DFT results

An O atom (bonded to 1 Ga and 2 Zn; to 1 In, 1 Ga and 2 Zn without the defect; 2.74 Å from the defect) at an O vacancy (charge 0; the missing O was bonded to 1 Ga and 2 Zn; nearest metals Ga at 1.4 Å, Zn at 1.8 Å, Ga at 2.9 Å, Zn at 3.1 Å and Ga at 3.8 Å) in amorphous InGaZnO4 of low density (5.53 g/cm³) was studied in LAK on r2SCAN geometries (remark: such values missed their lab check; a learned potential made the glass), where its ¹⁷O QCC (C_Q) equals 4.84 MHz.